Calculated properties

r²SCAN run on MnGeO4 [P2/c] finished: bulk modulus K = 250 GPa
r2SCAN+U run on HfTi3O5 [P-1] finished: mean atomic volume = 11.9 Å³ per atom
r2SCAN+rVV10 run on BiNbSb2Te6 [P312] finished: mean atomic volume = 31.8 Å³ per atom
r2SCAN+rVV10 run on VNi3P3 [P63/mcm] finished: mean atomic volume = 13.4 Å³ per atom
derived from G0W0 from HSE06 run on B3NO6 [P1] finished: one-shot GW bandgap correction ΔEg on top of HSE06 = 3.00 eV
r²SCAN run on Mn2Fe2Co [R-3m] finished: mean atomic volume = 12.7 Å³ per atom
r²SCAN run on SrFe4C3 [P4/mmm] finished: formation energy from the elements = 0.21 eV atom⁻¹
r²SCAN run on Ru3Ir [R-3m] finished: bulk modulus K = 350 GPa
r2SCAN+U+rVV10 run on Cu9Si12CO32F6 [P-1] finished: formation energy from the elements = -2.36 eV atom⁻¹
r²SCAN run on BaSr2MnPHF4 [R3m], (01-15) surface plane (remark: may be polar) finished: surface energy = 0.62 J m⁻²
r²SCAN run on Zr6MnRu3Al2O2 [R-3m], (11-20) surface plane finished: surface energy = 1.95 J m⁻²
r²SCAN run on AcAgOSe [P4/nmm] finished: mean atomic volume = 21.4 Å³ per atom
r²SCAN run on Sc4Si3 [I-43m] finished: calculated bandgap = 0.00 eV
r²SCAN run on manganese monogermanide [P4/mmm], (2 1 1) surface plane finished: surface energy = 0.82 J m⁻²
r²SCAN run on Y2Pt3Si [Pc] finished: formation energy from the elements = -1.28 eV atom⁻¹
r2SCAN+U run on sodium nickel phosphate [Cc] finished: ρ = 3.83 g/cm^3